First-principles data

| compound | symmetry | method | remark | result |
|---|---|---|---|---|
| KLaRbTe4Y | P2/m, no. 10 | WC | doubtful: it includes the strain energy of another functional's geometry | mixing energy relative to Rb2LaYTe4 and K2LaYTe4 in the P2/m structure 6.043 meV/atom |
| Ba2AlTe4 | P21/m | PET-OMat-S (machine-learned potential) | - | isotropic shear modulus μ (Hill approximation) 12.54 GPa; polycrystalline Young's modulus (Hill) 32.03 GPa; Poisson's ratio (Hill) 0.278; speed of sound (longitudinal, polycrystalline) 2.833 km s⁻¹; transverse wave speed cT in a polycrystalline solid 1.572 km s⁻¹; Debye temperature derived from elastic moduli 155.1 K |